First-principles data

The etch step *RuCl + *Cl → RuCl2(g) (the Ru is an adatom, and takes Cl from the terrace) on RuAl(110) with 1.0 Cl per nm² on its terrace (1.00 nm² surface cell) was studied in r2SCAN+rVV10 (remark: r2SCAN+rVV10's magnetism here may be an artefact), where its interatomic Ru-Cl distance in the activated complex (bond made by the reaction) equals 3.12 Å, its r‡(Ru-Cl), shorter of two cleaved bonds equals 2.47 Å, its Ru-Cl distance at the transition state, a bond that the reaction breaks, longer of two equals 2.62 Å and its lower bound on the magnitude of the transition-state imaginary frequency equals 86 cm-1.